B2GP-PLYP-D3(BJ)//ωB97X-D3(BJ) predicts that F⁺ fragment ion production via e⁻ + TaF5(C2H4) → TaF4(C2H4) + F⁺ + 2e⁻ in the gas phase (remark: not checked against measurements) has a thermochemical threshold energy at 0 K of 23.09 eV.
PBE0-D3(BJ)//ωB97X-D3(BJ) gives the dissociative attachment process e + SbHCl → Cl⁻ + SbH in the gas phase (remark: not checked against measurements) a thermochemical threshold energy at 0 K of -0.35 eV.
PBE0-D3(BJ)//ωB97X-D3(BJ) gives the gas-phase dissociative electron attachment e⁻ + GaMe2(nBu) → GaMe2 + nBu⁻ (remark: not checked against measurements) a thermochemical threshold energy at 0 K of 3.10 eV.
CCSD(T)//ωB97X-D3(BJ) gives the gas-phase dissociative ionization e⁻ + SnH2Et2 → SnHEt2⁺ + H + 2 e⁻ (remark: not checked against measurements) a thermochemical threshold energy at 0 K of 9.79 eV.
CCSD(T)//ωB97X-D3(BJ) predicts that F⁺ fragment ion production via e⁻ + SbOF2 → SbOF + F⁺ + 2e⁻ in the gas phase (remark: not checked against measurements) has a thermochemical threshold energy at 0 K of 20.23 eV.
B2GP-PLYP-D3(BJ)//ωB97X-D3(BJ) gives the gas-phase ion-pair formation e⁻ + P(NCO)3 → P(NCO)2⁺ + NCO⁻ + e⁻ (remark: not checked against measurements) a thermochemical threshold energy at 0 K of 7.89 eV.
B2GP-PLYP-D3(BJ)//ωB97X-D3(BJ) predicts that the gas-phase dissociative electron attachment e⁻ + MoOCl(NEt2) → MoCl(NEt2) + O⁻ (remark: not checked against measurements; a ground state's spin is unsure) has a thermochemical threshold energy at 0 K of 5.37 eV.
PBE0-D3(BJ)//ωB97X-D3(BJ) gives the dissociative attachment process e + TeHBr → H⁻ + TeBr in the gas phase (remark: not checked against measurements) a thermochemical threshold energy at 0 K of 1.89 eV.
PBE0-D3(BJ)//ωB97X-D3(BJ) gives the gas-phase dissociative ionization e⁻ + HfF(NH2) → HfF⁺ + NH2 + 2 e⁻ (remark: not checked against measurements; the spin-orbit correction may lower a closed shell slightly too much) a thermochemical threshold energy at 0 K of 11.44 eV.
r2SCAN-D4//ωB97X-D3(BJ) predicts that the dissociative attachment process e + C2H → C⁻ + CH in the gas phase (parent molecule: ethynyl radical) (remark: not checked against measurements) has a thermochemical threshold energy at 0 K of 6.30 eV.
B2GP-PLYP-D3(BJ)//ωB97X-D3(BJ) predicts that the gas-phase dissociative ionization e⁻ + VO(OH) → VO + OH⁺ + 2 e⁻ (remark: not checked against measurements) has a thermochemical threshold energy at 0 K of 17.39 eV.
B2GP-PLYP-D3(BJ)//ωB97X-D3(BJ) predicts that the gas-phase dissociative electron attachment e⁻ + GeMeF3 → GeMeF2⁻ + F (remark: not checked against measurements) has a thermochemical threshold energy at 0 K of 3.08 eV.
B2GP-PLYP-D3(BJ)//ωB97X-D3(BJ) predicts that the gas-phase dissociative electron attachment e⁻ + GeHMe2Cl → GeHMe2⁻ + Cl (remark: not checked against measurements) has a thermochemical threshold energy at 0 K of 3.16 eV.
CCSD(T)//ωB97X-D3(BJ) predicts that the gas-phase dissociative electron attachment e⁻ + IrI → Ir + I⁻ (remark: not checked against measurements) has a thermochemical threshold energy at 0 K of -0.38 eV.
ωB97M-V//ωB97X-D3(BJ) predicts that the gas-phase dissociative electron attachment e⁻ + ZnEt2(NHMe2) → ZnEt(NHMe2) + C2H5⁻ (remark: not checked against measurements) has a thermochemical threshold energy at 0 K of 3.17 eV.
CCSD(T)//ωB97X-D3(BJ) predicts that the gas-phase dissociative electron attachment e⁻ + MoOCl(NMe2) → MoO(NMe2) + Cl⁻ (remark: not checked against measurements; some of this molecule's thresholds have a large triples correction; a ground state's spin is unsure) has a thermochemical threshold energy at 0 K of 0.89 eV.
B2GP-PLYP-D3(BJ)//ωB97X-D3(BJ) predicts that the gas-phase dissociative ionization e⁻ + CH2tBu → CH3C(CH)(CH3)2⁺ (rearranged) + H + 2 e⁻ (parent molecule: neopentyl radical) (remark: not checked against measurements) has a thermochemical threshold energy at 0 K of 9.72 eV.
PBE0-D3(BJ)//ωB97X-D3(BJ) predicts that the gas-phase dissociative electron attachment e⁻ + InH2(NiPr2) → InH2 + NiPr2⁻ (remark: not checked against measurements) has a thermochemical threshold energy at 0 K of 1.89 eV.
CCSD(T)//ωB97X-D3(BJ) gives dissociative electron capture by PdO yielding Pd⁻ + O in the gas phase (remark: not checked against measurements) a thermochemical threshold energy at 0 K of 1.77 eV.
CCSD(T)//ωB97X-D3(BJ) predicts that the gas-phase ion-pair formation e⁻ + Me-amd → CH3NC(CH3)NCH2⁺ + H⁻ + e⁻ (parent molecule: the neutral radical of the N,N'-dimethylacetamidinato ligand) (remark: not checked against measurements) has a thermochemical threshold energy at 0 K of 9.48 eV.
B2GP-PLYP-D3(BJ)//ωB97X-D3(BJ) gives the gas-phase dissociative ionization e⁻ + MgEt(NH2) → Mg(NH2)⁺ + C2H5 + 2 e⁻ (remark: not checked against measurements) a thermochemical threshold energy at 0 K of 9.47 eV.
CCSD(T)//ωB97X-D3(BJ) predicts that the gas-phase dissociative ionization e⁻ + GeMeI → GeMe⁺ + I + 2 e⁻ (remark: not checked against measurements) has a thermochemical threshold energy at 0 K of 9.83 eV.
ωB97M-V//ωB97X-D3(BJ) predicts that the gas-phase dissociative ionization e⁻ + ZnCl2(OMe2) → ZnCl2 + Me2O⁺ + 2 e⁻ (remark: not checked against measurements) has a thermochemical threshold energy at 0 K of 10.46 eV.
ωB97M-V//ωB97X-D3(BJ) gives the CF3CHI⁺ + H + 2e⁻ channel in electron ionization of gaseous CF3CH2I (parent molecule: 1,1,1-trifluoro-2-iodoethane) a thermochemical threshold energy at 0 K of 13.15 eV.
ωB97M-V//ωB97X-D3(BJ) gives the electron-induced cleavage of a free Ru(CO)2 molecule into neutral Ru(CO), the CO⁺ fragment ion and 2 outgoing electrons (remark: not checked against measurements) a thermochemical threshold energy at 0 K of 15.74 eV.
B2GP-PLYP-D3(BJ)//ωB97X-D3(BJ) predicts that the dissociative attachment process e + GeBr3I → I⁻ + GeBr3 in the gas phase (remark: not checked against measurements) has a thermochemical threshold energy at 0 K of -0.46 eV.
B2GP-PLYP-D3(BJ)//ωB97X-D3(BJ) predicts that the gas-phase dissociative electron attachment e⁻ + RuCpCl(CO) → RuCp(CO)⁻ + Cl (remark: not checked against measurements) has a thermochemical threshold energy at 0 K of 2.77 eV.
B2GP-PLYP-D3(BJ)//ωB97X-D3(BJ) gives the gas-phase dissociative ionization e⁻ + TaO(OMe)2 → TaO(OMe) + OCH3⁺ (rearranged) + 2 e⁻ (remark: not checked against measurements) a thermochemical threshold energy at 0 K of 12.32 eV.
B2GP-PLYP-D3(BJ)//ωB97X-D3(BJ) predicts that the gas-phase dissociative electron attachment e⁻ + Me2S2 → SMe⁻ + SMe (parent molecule: dimethyl disulfide) (remark: not checked against measurements) has a thermochemical threshold energy at 0 K of 0.91 eV.
PBE0-D3(BJ)//ωB97X-D3(BJ) gives the gas-phase ion-pair formation e⁻ + GeCl3(dmp) → GeCl3⁻ + dmp⁺ (rearranged) + e⁻ (dmp: 3-dimethylaminopropyl) (remark: not checked against measurements) a thermochemical threshold energy at 0 K of 4.57 eV.
B2GP-PLYP-D3(BJ)//ωB97X-D3(BJ) gives the gas-phase dissociative ionization e⁻ + Hf(SiH3)Cl3 → Hf(SiH3)Cl2 + Cl⁺ + 2 e⁻ (remark: not checked against measurements) a thermochemical threshold energy at 0 K of 18.35 eV.
r2SCAN-D4//ωB97X-D3(BJ) gives the gas-phase dissociative ionization e⁻ + SbCl2(SH) → SbCl(SH)⁺ + Cl + 2 e⁻ (remark: not checked against measurements) a thermochemical threshold energy at 0 K of 11.13 eV.